DFT results

Within HSE, a platinum atom occupying a gallium lattice site (PtGa) in gallium nitride (GaN) (charge 0, spin 3/2, about C3v symmetry, nucleus: Ga with 4 N at 1.94 to 1.96 Å, 5.21 Å from the atom with the most spin) (remark: the isotropic part lacks core polarization) is found to have a principal ⁶⁹Ga hyperfine value (smallest in size) of 2.12 MHz, a principal ⁶⁹Ga hyperfine value (middle in size) of 2.12 MHz and a principal ⁶⁹Ga hyperfine value (largest in size) of 3.10 MHz.
Within HSE, a fluorine–nitrogen defect pair (FO–NO) in beta-gallium oxide (charge +1, spin 1/2, on the O site with 3 Ga at a mean 1.91 Å and the O site with 3 Ga at a mean 1.87 Å, about C1 symmetry, nucleus: Ga with 3 O at 1.83 to 1.86 Å and 1 N at 1.90 Å, 1.9 Å from the atom with the most spin) (remark: the isotropic part lacks core polarization) is found to have a principal ⁶⁹Ga hyperfine value (smallest in size) of -113 MHz, a principal ⁶⁹Ga hyperfine value (middle in size) of -120 MHz and a principal ⁶⁹Ga hyperfine value (largest in size) of -122 MHz.
Within HSE, a vacancy–hydrogen defect pair (V_Ga–H_i) in gallium arsenide (GaAs) (charge -1, spin 1/2, about Cs symmetry, nucleus: Ga with 4 As at 2.43 to 2.48 Å, 2.43 Å from the atom with the most spin, mean of 2 alike) (remark: probably depends on the cell's size; rough, as it's sensitive to the k-mesh; the isotropic part lacks core polarization) is found to have a principal ⁶⁹Ga hyperfine value (smallest in size) of -30.5 MHz, a principal ⁶⁹Ga hyperfine value (middle in size) of -35.8 MHz and a principal ⁶⁹Ga hyperfine value (largest in size) of -37.6 MHz.
Ga on Zn's site next to a vacancy of In in InGaZnO4 (P2/m) (Ga and Zn ordered in rows, charge -1, spin 1/2, on the In site with 6 O at a mean 2.19 Å, about Cs symmetry, nucleus: Ga with 4 O at 1.81 to 1.90 Å, part of the defect, 5.72 Å from the atom with the most spin) was studied in HSE (remark: the isotropic part lacks core polarization), where its principal ⁶⁹Ga hyperfine value (smallest in size) equals -0.07 MHz, its principal ⁶⁹Ga hyperfine value (middle in size) equals -0.11 MHz and its principal ⁶⁹Ga hyperfine value (largest in size) equals 0.19 MHz.
A phosphorus-site vacancy (VP) in gallium phosphide (GaP) (charge 0, spin 1/2, about Cs symmetry, nucleus: Ga with 3 P at 2.38 to 2.48 Å, 3.64 Å from the atom with the most spin) was studied in HSE (remark: this charge is never the stable one; the isotropic part lacks core polarization), where its principal ⁶⁹Ga hyperfine value (smallest in size) equals 756 MHz, its principal ⁶⁹Ga hyperfine value (middle in size) equals 761 MHz and its principal ⁶⁹Ga hyperfine value (largest in size) equals 832 MHz.